Calculated properties

* La2RhN3 (space group Immm): r²SCAN Rh–N nearest-neighbor distance 1.89 Å, La–N nearest-neighbor distance 2.43 Å